Formula & Symmetry & Theory & Result \\
\hline
calcium platinum gold silicide (Ca2Pt3AuSi4) & P-4m2, No. 115 & r2SCAN & partial DOS of Ca 3d states at EF per eV and Ca atom 0.33; partial DOS of Pt 5d states at EF per eV and Pt atom 0.24; partial DOS of Au 5d states at EF per eV and Au atom 0.14; partial DOS of Si 3p states at EF per eV and Si atom 0.40 \\
strontium tin silicide (SrSnSi) & C2/m, No. 12 & r2SCAN & partial DOS of Sr 4d states at EF per eV and Sr atom 0.10; partial DOS of Sn 5s states at EF per eV and Sn atom 0.035; partial DOS of Sn 5p states at EF per eV and Sn atom 0.092; partial DOS of Si 3p states at EF per eV and Si atom 0.065 \\